First-principles data

Compound & System & Theory & Remark & Result \\
\hline
a-Si3N4 surface bearing 4.3 NH2 groups and 4.3 NH groups per nm² & reaction N-H* + MoF6 → N-MoF5* + HF at a full inhibitor layer of acetic acid (bound by AcOH + NH2* → C2H3O2* + NH3; 4.3 per nm²), A = 1.16 nm², P = 10 Pa & transition-state theory on HSE06-D3(BJ)//r²SCAN+rVV10 & not checked against measurements; its edge-sharing tetrahedra may be unusually reactive; one patch of a glass that a learned potential made; the slab has a lower form; with estimated vibrations & lg(k_rev/s⁻¹), T = 400 °C 1.5; base-10 logarithm of the reactive sticking coefficient, 400 °C -9.4 \\
sp²-bonded a-BN & reaction B-N + NH3 → B-NH2 + H-N of one molecule with one B-N bond, one bond chosen for a low-lying TS, d(B–N) = 1.48 Å, ∠B–N–B = 102° and 143° from this bond, 3 N on the attacked B, 3 B on the leaving N & PBE0-D3(BJ) on r²SCAN+rVV10 geometries & barely checked against measurements; the glass is a bond-switching model; probably about 0.2 eV too low, to judge by coupled cluster on molecules; the highest of 2 saddles & TS energy (relative to the isolated molecule and bare glass) -1.14 eV; ΔE‡ relative to the molecule's lowest minimum beside the bond 0.25 eV \\